DFT results

When Ti6P2O (space group C2/m) is calculated with r2SCAN, the colour CIELAB (L*) is 80, the colour CIELAB (a*) is -2, the colour CIELAB (b*) is 4 and the colour CIELAB (C*) is 5.

We ran r2SCAN on the copper nickel telluride Cu2NiTe4 (space group Imma) and found that its resistivity times mean free path along worst axis is 15.9 ×10⁻¹⁶ Ω m² and its spin polarisation of current is 9 %.

When the zirconium platinum aluminum germanide Zr3PtAl3Ge2 (space group P-62m) is calculated with r2SCAN, the permittivity at 633 nm (ε1) is 4.2 and the permittivity at 633 nm (ε2) is 26.

When CaPd4Ga2 (space group P42/mnm) is calculated with r2SCAN, the mean Bader basin volume (Ca) is 13.6 Å³, the mean Bader basin volume (Pd) is 19.2 Å³ and the mean Bader basin volume (Ga) is 14.8 Å³.